ordered InP₀.₅As₀.₅ in No. 115, +1.5% [001] uniaxial strain by DFT (LDA) → lowest zone-center optical phonon frequency (negative if imaginary) 57.77 cm-1